First-principles data

At the r2SCAN shifted to the HSE06 gap+SOC level, RbPbI<sub>2</sub>F (space group P4/mmm) shows a refractive index at 589 nm (across c) of 2.80 and a refractive index at 589 nm (along c) of 1.87.